Calculated properties

Compound	Space group	Method	Elastic shear modulus [GPa]	E-modulus [GPa]
Sn2Sb2Se5	P-3m1, #164	r2SCAN	18	44